Simulation summary

Compound, Symmetry, System, Theory, ΔEf [eV/atom], lab value
Sr₂Nd₂O₅, No. 63, -, r2SCAN meta-GGA, -3.30, -
Ba15Cu8PdW8O48, Pmm2, -, r2SCAN+U, -2.40, -
CsPd₅AlS₂, No. 123, -, r2SCAN meta-GGA, -0.72, -
Tl₂Zr₄N₃, No. 166, -, r2SCAN meta-GGA, -1.32, -
Ta₁₅SnGeC₁₄, No. 156, -, r2SCAN meta-GGA, -0.61, -
KAg23GdAl7F48, P1, -, r2SCAN meta-GGA, -2.33, -
CdSb₂O₆, No. 150, -, r2SCAN+rVV10, -1.61, -
HfTi₄N₅, No. 87, -, r2SCAN meta-GGA, -1.93, -
ScAl2AsTe3, P3m1, -, r2SCAN+rVV10, -0.86, -
CaSnTeO₆, No. 149, -, r2SCAN+rVV10, -2.01, -
SrGaThTaN3, Cmcm, -, r2SCAN meta-GGA, -1.41, -
Y6Ge2SiS14, P3, -, r2SCAN meta-GGA, -1.72, -
Tl₂Ti₄O₉, No. 12, -, r2SCAN+rVV10, -2.87, -
W₂B, No. 87, -, r2SCAN meta-GGA, -0.27, "W2B (tetragonal C16 CuAl2-type, I4/mcm): formation enthalpy -65.3 kJ/mol (298 K)"
CdSi₂₀As₂, No. 164, -, r2SCAN meta-GGA, 0.02, -
ScGa15O24, R3, -, HSE06 hybrid DFT, -2.03, -
In5Zr8N11, R-3m, -, DFT (PBEsol), -1.27, -
NiPtSi₂, No. 31, -, r2SCAN meta-GGA, -0.57, -
epsilon-Fe₅Al₈, -, -, r2SCAN meta-GGA, -0.21, -
Hf₃P₂S₂, No. 65, -, DFT (PBEsol), -1.42, -
Mo8Si15Sb, P4mm, -, r2SCAN meta-GGA, -0.37, -
YBiSc₂(BO₃)₄, No. 1, -, r2SCAN meta-GGA, -2.95, -
Bi₂₃MoAs₇Te₂₄Se, No. 8, -, r2SCAN+rVV10, -0.13, -
NiPd₂Si₃, No. 62, non-spin-polarized, r2SCAN meta-GGA, -0.47, -